DFT results

Formula, Symmetry, System, Theory, Remark, Result
ordered Hf₀.₅Zr₀.₅O₂, #7, "complex of a tungsten dopant on a hafnium site and hydrogen in an interstitial position, total magnetic moment 2 μB for q = -1 and 1 μB for q = -2, metastable configuration at q = -1", HSE, the host also self-traps holes; such energies were too low in their lab check, "vertical optical emission energy, defect to valence band, charge -2 before capture 3.33 eV"
m-HfO₂, -, "complex of a nitrogen dopant on an oxygen site and a nitrogen dopant on an oxygen site, first O site 3-coordinate by Hf, mean 2.08 Å, second O site 3-coordinate by Hf, mean 2.08 Å, spin-only moments 1 μB (charge +3) and 2 μB (charge +2), charge +3 in a higher-lying local minimum", DD-r2SCAN, it has rearranged away from the named sites; the spin is unsure; such values missed their lab check, "vertical emission energy for radiative capture of an electron by the defect in charge state +3 2.90 eV; vertical defect-to-conduction-band transition energy, initial charge +2 5.70 eV"
4H-SiC, -, "complex of a phosphorus dopant on a silicon site and a vacancy on the carbon sublattice, hexagonal (h) Si site and quasicubic (k) C site, spin moment 0 μB (q = +3) and 1 μB (q = +2), metastable at q = +2", HSE, the pair isn't bound at some charges; such energies were too low in their lab check, "vertical emission energy for radiative capture of an electron by the defect in charge state +3 1.96 eV; vertical defect-to-conduction-band transition energy, initial charge +2 3.01 eV; vertical optical emission energy, defect to valence band, charge +2 before capture 0.13 eV; Franck-Condon photoionization energy for hole release from charge +3 1.18 eV"
alpha-quartz SiO₂, -, "complex of a carbon dopant on a silicon site and a vacancy on the oxygen sublattice, total magnetic moment 0 μB for q = +2 and 1 μB for q = +1, metastable configuration at q = +1", DD-r2SCAN, one charge is never the lowest (negative U); an unsure charge correction; such values missed their lab check, "vertical emission energy for radiative capture of an electron by the defect in charge state +2 2.36 eV; vertical defect-to-conduction-band transition energy, initial charge +1 7.44 eV; vertical optical emission energy, defect to valence band, charge +1 before capture 3.14 eV; Franck-Condon photoionization energy for hole release from charge +2 8.22 eV"
monoclinic Ga₂O₃, -, "complex of a calcium dopant on a gallium site and a vacancy on the oxygen sublattice, Ga site: 4-fold O coordination, mean distance 1.84 Å, O site: 3-fold Ga coordination, mean distance 1.91 Å, net moment 2 μB (q = +3) and 1 μB (q = +2)", DD-r2SCAN, such values missed their lab check, vertical emission energy for radiative capture of an electron by the defect in charge state +3 2.92 eV
β-Si₃N₄, -, "complex of a phosphorus dopant on a silicon site and a vacancy on the nitrogen sublattice, N site, CN = 3 (Si), d_avg = 1.74 Å, M = 1 μB (q = +1), 0 μB (q = 0)", r²SCAN, one charge is never the lowest (negative U); such energies were too low in their lab check, "vertical emission energy for radiative capture of an electron by the defect in charge state +1 3.04 eV; vertical defect-to-conduction-band transition energy, initial charge 0 4.79 eV; vertical optical emission energy, defect to valence band, charge 0 before capture 0.20 eV; Franck-Condon photoionization energy for hole release from charge +1 1.95 eV"
cubic Y₂O₃, #206, "vacancy on the yttrium sublattice, Y site, CN = 6 (O), d_avg = 2.28 Å, M = 2 μB (q = +1), 1 μB (q = 0)", HISS, the host also self-traps holes; such values missed their lab check, "vertical optical emission energy, defect to valence band, charge 0 before capture 0.16 eV; Franck-Condon photoionization energy for hole release from charge +1 2.97 eV"
anatase TiO₂, #141, "manganese dopant on a titanium site, overall spin moment 3 μB when the defect charge is 0, 4 μB when it is -1", r²SCAN, the host also self-traps holes; such energies were too low in their lab check, "vertical optical emission energy, defect to valence band, charge -1 before capture 1.24 eV"
Si, -, "complex of substitutional sulfur and substitutional sulfur, overall spin moment 0 μB when the defect charge is +2, 1 μB when it is +1", DD-r2SCAN, such values missed their lab check, "vertical emission energy for radiative capture of an electron by the defect in charge state +2 0.41 eV; vertical defect-to-conduction-band transition energy, initial charge +1 0.45 eV; vertical optical emission energy, defect to valence band, charge +1 before capture 0.69 eV; Franck-Condon photoionization energy for hole release from charge +2 0.74 eV"
wurtzite GaN, P63mc, "interstitial Ta, net spin 0 μB at charge +5 and 1 μB at charge +4", HSE, the same atoms are lower as another defect; an unsure charge correction; such energies were too low in their lab check, vertical emission energy for radiative capture of an electron by the defect in charge state +5 1.76 eV; Franck-Condon photoionization energy for hole release from charge +5 1.45 eV
bixbyite In₂O₃, #206, "complex of a nitrogen dopant on an oxygen site and a vacancy on the indium sublattice, In site, CN = 6 (O), d_avg = 2.19 Å, M = 1 μB (q = +3), 0 μB (q = +2)", r²SCAN, it has rearranged away from the named sites; one charge is never the lowest (negative U); the same atoms are lower as another defect; one charge would lose its carrier to a band; such energies were too low in their lab check, vertical emission energy for radiative capture of an electron by the defect in charge state +3 1.34 eV
diamond (C), -, "substitutional chlorine, overall spin moment 1 μB when the defect charge is +2, 2 μB when it is +1", HISS, the spin is unsure; such values missed their lab check, "vertical emission energy for radiative capture of an electron by the defect in charge state +2 3.63 eV; vertical defect-to-conduction-band transition energy, initial charge +1 5.18 eV; vertical optical emission energy, defect to valence band, charge +1 before capture 0.84 eV; Franck-Condon photoionization energy for hole release from charge +2 2.39 eV"
AlN, -, "complex of a titanium dopant on an aluminum site and hydrogen in an interstitial position, total magnetic moment 0 μB for q = +2 and 1 μB for q = +1, metastable configuration at q = +1", HSE, one charge is never the lowest (negative U); the pair isn't bound at some charges; such energies were too low in their lab check, "vertical emission energy for radiative capture of an electron by the defect in charge state +2 1.68 eV; vertical defect-to-conduction-band transition energy, initial charge +1 3.42 eV; vertical optical emission energy, defect to valence band, charge +1 before capture 2.17 eV; Franck-Condon photoionization energy for hole release from charge +2 3.91 eV"
m-ZrO₂, -, "nitrogen dopant on an oxygen site, O site with Zr coordination number 3 and average bond distance 2.09 Å, supercell moment 1 μB for charge 0, 0 μB for charge -1, metastable atomic arrangement for charge -1", HSE, one charge is never the lowest (negative U); such energies were too low in their lab check, "vertical emission energy for radiative capture of an electron by the defect in charge state 0 2.08 eV; vertical defect-to-conduction-band transition energy, initial charge -1 4.39 eV"
hexagonal La₂O₃, -, "nickel dopant on a lanthanum site, total magnetic moment 2 μB for q = -1 and 1 μB for q = -2, metastable configuration at q = -1", HISS, it has rearranged away from the named sites; the host also self-traps holes; such values missed their lab check, "vertical optical emission energy, defect to valence band, charge -2 before capture 2.57 eV; Franck-Condon photoionization energy for hole release from charge -1 5.11 eV"